With r²SCAN molecular dynamics, we obtain for one impact of a neutral 50 eV Ar atom on (2×1)-reconstructed silicon (100) surface with one hydrogen atom bonded to each dimer atom (θi = 0°, b = 0.35 Å from H at +1.4 Å and 0.28 Å from Si at 0 Å relative to the top, T_slab = 0 K) (remark: not checked against measurements; one trajectory, not a mean) a kinetic energy of the reflected Ar of 1.68 eV, a share of its energy that the reflected Ar keeps of 3.4 %, a kinetic energy of the H ejected from the front of 3.13 eV, an exit angle of the H ejected from the front (from the normal) of 49 degrees, an exit angle of the reflected Ar (from the normal) of 31 degrees and a scattering angle of the reflected Ar (from its incident direction) of 149 degrees.

With collision-limit rate theory on r²SCAN-D4//ωB97X-D3(BJ), we obtain for the homogeneous gas reaction in which TiH3Cl and BH3 swap ligands to yield TiH4 and BH2Cl (remark: not checked against measurements; no saddle was found, and the real rate may be far lower; the pair may be trapped as a complex) a log10 of an upper bound on the rate constant in cm³ molecule⁻¹ s⁻¹ (100 °C, high-pressure limit) of -26.4, a log10 of an upper bound on the rate constant in cm³ molecule⁻¹ s⁻¹ (200 °C, high-pressure limit) of -22.7, a log10 of an upper bound on the rate constant in cm³ molecule⁻¹ s⁻¹ (300 °C, high-pressure limit) of -20.4 and a log10 of an upper bound on the rate constant in cm³ molecule⁻¹ s⁻¹ (400 °C, high-pressure limit) of -18.7.

With HSE06 + transition-state theory with a kT/h prefactor, we obtain for ordinary Si–O bond in the vicinity of the interface of amorphous Al2O3 on amorphous SiO2 (0.4 Å into the amorphous Al2O3 from interface 1, total charge 0, reaction: Si-O + H2O → Si-OH + H-O) (remark: one path at one site in one model; the molecule starts bonded to another atom; not checked against measurements) a log10 of the zero-point-corrected forward rate per second (at 125 °C) of -19.7 and a log10 of the zero-point-corrected forward rate per second (at 400 °C) of -6.2.

With r²SCAN, we obtain for a Zn atom (bonded to 4 O at 1.90 to 1.97 Å) in amorphous In-Ga-Zn oxide (In:Ga:Zn = 2:3:1) (defect-free, quenched sample 3) (remark: such values missed their lab check; a learned potential made the glass) a quadrupole coupling C_Q of ⁶⁷Zn of 24.0 MHz and a field-gradient asymmetry η of 0.56.

Calculations on Si–Si bond rupture in aqueous medium with HF as the etching species (silicon represented by the cluster Si(SiH3)(OH)2–SiH3) (6 additional explicit H₂O, etchant at 1 mol L⁻¹, alternative pathway (associative) rather than the lowest found) with r²SCAN-D4/SMD//B3LYP-D4 (remark: this method missed its lab check) yield a Gibbs energy barrier at 25 °C (largest rise from the reactants or any minimum reached first) of 66.2 kJ/mol.

Calculations on a CaTiO3-based perovskite alloy with 1 Nd on the Ca sublattice and 1 Al on the Ti sublattice per 8 formula units (single quasirandom supercell with P1 symmetry at zero stress) with PBEsol (remark: not checked against measurements; 4f levels left out) yield a theoretical band gap of 2.40 eV.

Calculations on ligand elimination from Ti(CH3CH(CH3)O)4* to Ti(CH3CH(CH3)O)3* + CH3CH(CH3)O* on the I-covered (4.4 per nm²) Si-terminated (111) face of C54-TiSi2 (periodic surface cell of 1.82 square nanometres) with optB88-vdW//rev-vdW-DF2 (remark: the same calculation in rev-vdW-DF2 missed its lab check on clean surfaces' barriers; the surface itself rearranges; the layer rearranges into a higher form than its reference, and a lower one may exist; any barrier to entering the layer is left out; only an estimate, as no saddle converged) yield an energy of the transition state relative to the gas-phase reactant of -0.38 eV.

Calculations on the Zn_Al-Zn_Al complex in 2H-aluminum nitride (charge +1, spin 3/2, about Cs symmetry, nucleus: N with 3 Al at 1.89 to 1.91 Å and 1 Zn at 2.17 Å, with the most spin, mean of 2 alike) with r²SCAN on HSE06 geometries yield a quadrupole coupling eQVzz/h of ¹⁴N of 4.57 MHz and a net spin on the atom (in its Voronoi cell) of 0.509 electrons.